First-principles data

When the point defect Au<sub>Si</sub> in beta-Si<sub>3</sub>N<sub>4</sub> in P6<sub>3</sub>/m, No. 176 (net spin 0 μB at charge -1 and 1 μB at charge -2, in a metastable form at charge -1) is calculated with DD-r²SCAN (remark: a lower electronic state was found; such barriers missed their lab check, and real ones can be far lower), the Marcus capture barrier (hole capture at charge -2) is 1.21 eV. When a nearest-neighbor V<sub>O</sub>–F<sub>O</sub> pair in m-HfO<sub>2</sub> (on the O site with 4 Hf neighbours at a mean 2.20 Å and the O site with 3 Hf neighbours at a mean 2.08 Å, net spin 0 μB at charge +1 and 1 μB at charge 0) is calculated with DD-r²SCAN (remark: such barriers missed their lab check, and real ones can be far lower), the Marcus capture barrier (electron capture at charge +1) is 0.02 eV. We ran DD-r²SCAN on the point defect N<sub>i</sub> in InGaZnO<sub>4</sub> in P2/m, No. 10 (with its cations ordered, net spin 1 μB at charge +2 and 2 μB at charge +1, in a metastable form at charge +2) (remark: one charge is never the lowest (negative U); from an extrapolated curve; such barriers missed their lab check, and real ones can be far lower) and found that its Marcus capture barrier (electron capture at charge +2) is 0.20 eV, its classical capture barrier from the configuration-coordinate curves (hole capture at charge +1) is 0.07 eV and its Marcus capture barrier (hole capture at charge +1) is 0.07 eV. We ran r2SCAN on the point defect Cl<sub>C</sub> in 4H-SiC (on the hexagonal site of C, net spin 1 μB at charge +2 and 0 μB at charge +1) (remark: the spin is unsure; other motions may carry the capture; such barriers missed their lab check, and real ones can be far lower) and found that its Marcus capture barrier (electron capture at charge +2) is 0.18 eV. When the point defect Li<sub>Ga</sub> in β-Ga<sub>2</sub>O<sub>3</sub> (on the Ga site with 4 O neighbours at a mean 1.84 Å, net spin 2 μB at charge 0 and 1 μB at charge -1) is calculated with HSE06 (remark: the carrier changes its orbital on the way; the host also self-traps holes; such barriers missed their lab check, and real ones can be far lower), the Marcus capture barrier (hole capture at charge -1) is 0.01 eV. We ran HISS on Rh on Zr's site in monoclinic ZrO2 in P21/c (net spin 1 μB at charge -4 and 0 μB at charge -5, in a metastable form at charge -4) (remark: one charge is never the lowest (negative U); it has rearranged away from the named sites; a lower electronic state was found; one vibration describes it poorly; the host also self-traps holes; such barriers missed their lab check, and real ones can be far lower) and found that its Marcus capture barrier (hole capture at charge -5) is 2.38 eV. We ran DD-r²SCAN on the point defect V<sub>La</sub> in A-type La<sub>2</sub>O<sub>3</sub> (net spin 1 μB at charge -2 and 0 μB at charge -3) (remark: one charge is never the lowest (negative U); from an extrapolated curve; such barriers missed their lab check, and real ones can be far lower) and found that its Marcus capture barrier (electron capture at charge -2) is 2.00 eV. We ran DD-r²SCAN on interstitial Ru in wurtzite GaN in P63mc (net spin 0 μB at charge +2 and 1 μB at charge +1) (remark: one charge is never the lowest (negative U); such barriers missed their lab check, and real ones can be far lower) and found that its Marcus capture barrier (electron capture at charge +2) is 0.00 eV, its classical capture barrier from the configuration-coordinate curves (hole capture at charge +1) is 0.98 eV and its Marcus capture barrier (hole capture at charge +1) is 0.92 eV. When a nearest-neighbor V<sub>Al</sub>–Y<sub>Al</sub> pair in AlN (net spin 2 μB at charge +1 and 3 μB at charge 0, in a metastable form at charge 0) is calculated with DD-r²SCAN (remark: the same atoms are lower as another defect; a lower electronic state was found; such barriers missed their lab check, and real ones can be far lower), the Marcus capture barrier (electron capture at charge +1) is 0.50 eV and the Marcus capture barrier (hole capture at charge 0) is 1.25 eV. When the point defect Au<sub>i</sub> in Si (net spin 0 μB at charge +1 and 1 μB at charge 0) is calculated with HSE06 (remark: one charge is never the lowest (negative U); other motions may carry the capture; one vibration describes it poorly; from an extrapolated curve; such barriers missed their lab check, and real ones can be far lower), the Marcus capture barrier (hole capture at charge 0) is 1.08 eV. We ran DD-r²SCAN on Br on O's site in alpha-Al2O3 in R-3c (net spin 1 μB at charge +2 and 0 μB at charge +1, in a metastable form at charge +1) (remark: one charge is never the lowest (negative U); such barriers missed their lab check, and real ones can be far lower) and found that its Marcus capture barrier (hole capture at charge +1) is 0.05 eV. We ran HSE06 on the point defect V<sub>Zr</sub> in ordered Hf<sub>0.5</sub>Zr<sub>0.5</sub>O<sub>2</sub> in Pc, No. 7 (net spin 0 μB at charge -2 and 1 μB at charge -3, in a metastable form at charge -3) (remark: a lower electronic state was found; one charge is never the lowest (negative U); one vibration describes it poorly; the host also self-traps holes; from an extrapolated curve; such barriers missed their lab check, and real ones can be far lower) and found that its Marcus capture barrier (hole capture at charge -3) is 0.14 eV. When the point defect Si<sub>i</sub> in quartz (SiO<sub>2</sub>) in P3<sub>2</sub>21, No. 154 (net spin 1 μB at charge +3 and 0 μB at charge +2) is calculated with r2SCAN (remark: one charge is never the lowest (negative U); an unsure charge correction; such barriers missed their lab check, and real ones can be far lower), the Marcus capture barrier (electron capture at charge +3) is 2.30 eV, the classical capture barrier from the configuration-coordinate curves (hole capture at charge +2) is 0.14 eV and the Marcus capture barrier (hole capture at charge +2) is 0.12 eV. We ran HISS on a nearest-neighbor V<sub>Ge</sub>–Bi<sub>Ge</sub> pair in Ge (net spin 1 μB at charge 0 and 2 μB at charge -1) (remark: the spin is unsure; such barriers missed their lab check, and real ones can be far lower) and found that its Marcus capture barrier (electron capture at charge 0) is 0.73 eV and its Marcus capture barrier (hole capture at charge -1) is 0.10 eV. We ran HISS on the point defect Ru<sub>C</sub> in diamond (C) (net spin 1 μB at charge +1 and 0 μB at charge 0) (remark: such barriers missed their lab check, and real ones can be far lower) and found that its Marcus capture barrier (hole capture at charge 0) is 0.66 eV. When the point defect Fe<sub>In</sub> in bixbyite In<sub>2</sub>O<sub>3</sub> in Ia-3, No. 206 (on the In site with 6 O neighbours at a mean 2.19 Å, net spin 4 μB at charge +1 and 5 μB at charge 0) is calculated with r2SCAN (remark: from an extrapolated curve; such barriers missed their lab check, and real ones can be far lower), the Marcus capture barrier (electron capture at charge +1) is 0.00 eV.